At the GGA-PBE level, Sb2TeSe (space group R-3m) (remark: doubtful) shows an avg. Fermi velocity vF of 10.42 10⁵ m/s.